Simulation summary

At the HSE06 hybrid DFT level, a Sc dopant on a Hf site adjacent to an O monovacancy (Sc(Hf)–V(O)) in baddeleyite-type HfO2 (charge 0, spin 1/2, on the O site with 3 Hf at a mean 2.08 Å, about C1 symmetry, nucleus: Hf with 6 O at 2.03 to 2.22 Å, with the most spin) (remark: hardly checked against measurements for such a metal; the orbital term is left out, and may be large; the isotropic part lacks core polarization) shows a Hf-177 isotropic HFCC of 175 MHz and a dipolar ¹⁷⁷Hf hyperfine coupling constant T (A∥ = a_iso + 2T) of 13.5 MHz.
According to PBEsol on HSE06 geometries, a N dopant on an O site adjacent to a W dopant on a Hf site (N(O)–W(Hf)) in HfO4Zr in #7 (polar orthorhombic phase, Hf and Zr in alternate (001) planes, charge -1, spin 1, on the O site with 2 Hf and 2 Zr at a mean 2.19 Å, about C1 symmetry, nucleus: Hf with 6 O at 2.06 to 2.24 Å and 1 N at 2.19 Å, 3.42 Å from the atom with the most spin) (remark: hardly checked against measurements for such a metal; the isotropic part lacks core polarization) has a Hf-177 isotropic HFCC of 14.4 MHz and a dipolar ¹⁷⁷Hf hyperfine coupling constant T (A∥ = a_iso + 2T) of 0.57 MHz.